Computed values

Crystal & Symmetry & Method & Mean distance from Ca to its 12 nearest neighbours [Å] & Mean distance from Sr to its 12 nearest neighbours [Å] \\
\hline
monoclinic Li4Ba2SrCaP4 & C2/m & PBEsol & 3.048 & 3.083 \\